## PdPtNi2Ge2 in P4mm, No. 99, silicon replacing germanium (next to 4 Ni, 1 Pd and 4 Pt), 1 in every 8 substituted
TM results
electronic DOS in a window of about ±0.4 eV centered on the Fermi energy: 0.239 states/eV per atom

## ordered In3Se3.5S0.5 in C2/m, No. 12, close dopant pair
r2SCAN+D3(BJ) results
electronic DOS in a window of about ±0.4 eV centered on the Fermi energy: 0.169 states/eV per atom
defect pairing energy (negative when pairing is favourable): -0.005 eV

## B2 TiCo in Pm-3m, Cr substituting for Ti, 1 in 16
r2SCAN results
electronic DOS in a window of about ±0.4 eV centered on the Fermi energy: 0.575 states/eV per atom
spin polarization near the Fermi level: 63.64 %
total spin magnetic moment of the cell: 16.58 Bohr magnetons
highest spin moment of any atom: 2.939 Bohr magnetons

## Ca5Pd2Ge in Fmmm, No. 69
r2SCAN results
electronic DOS in a window of about ±0.4 eV centered on the Fermi energy: 0.499 states/eV per atom